compound & space group & system & method & result \\
\hline
monoclinic C$_2$N$_2$O$_6$S$_2$ & C2/c & at 3 GPa & HSE06+D3(BJ) & theoretical minimum direct band gap 5.333 eV \\
monoclinic sodium carbodiimide & C2/m & +2% biaxial strain in the (001) plane, other dimensions held & HSE06 & theoretical minimum direct band gap 4.266 eV; E$_{strained}$ − E$_{unstrained}$ 3.138 meV atom⁻¹; average in-plane normal stress (+ tensile, − compressive) 1.837 GPa \\
orthorhombic BaCu$_2$TiS$_4$ & I222 & at 1.5 GPa & LDA & theoretical minimum direct band gap 0.566 eV \\
monoclinic InGa$_5$Te$_3$Se$_3$ & Cm & +1% biaxial strain in the (001) plane & HSE06+D3(BJ) & theoretical minimum direct band gap 1.720 eV \\
Sc2Te3 & Fddd & +1.5% biaxial strain in the (100) plane & r²SCAN & theoretical minimum direct band gap 0.360 eV \\
trigonal Ge$_3$Cl$_4$Br$_2$ & P$\bar{3}$m1 & on the lattice of Sn3Cl4Br2 & LDA & theoretical minimum direct band gap 2.297 eV \\
tetragonal BeMnTe$_2$ & I$\bar{4}$2d & - & HSE06 & theoretical minimum direct band gap 2.882 eV; harmonic mean of the directional hole effective masses 0.431 m_e; largest local spin magnetic moment μ$_{spin}$ 4.453 μ_B; median photon energy hν for optical transitions 5.875 eV \\
tetragonal Ga$_2$Al$_4$P$_3$Sb$_3$ & P$\bar{4}$m2 & -3.6% biaxial strain in the (001) plane & HSE12s & theoretical minimum direct band gap 1.085 eV \\
trigonal Mg$_3$Cd$_3$S$_4$Se$_2$ & P3m1 & on the lattice of Mg3Zn3S4Se2 & HSE06 & theoretical minimum direct band gap 2.662 eV; harmonic mean of the directional hole effective masses 0.499 m_e \\
trigonal InAl$_5$P$_2$As$_4$ & P3m1 & -0.5% biaxial strain in the (0001) plane & DD-PBE0 & theoretical minimum direct band gap 1.816 eV; median photon energy hν for optical transitions 5.000 eV \\
monoclinic KAgHgS$_2$ & C2/m & +3% biaxial strain in the (010) plane, other dimensions held & LDA & theoretical minimum direct band gap 0.263 eV \\
trigonal ZnGa$_2$GeO$_6$ & P$\bar{3}$m1 & - & B1WC & theoretical minimum direct band gap 0.761 eV \\